Calculated properties

Ga4P3As (Cm), -3% [010] uniaxial strain / PET-OMAD-S (machine-learned potential) / volume: 20.4 Å³/atom
W3MoSe4Te4 (Cm), -0.8% biaxial strain in the (100) plane / PBE+D3(BJ) / volume: 21.7 Å³/atom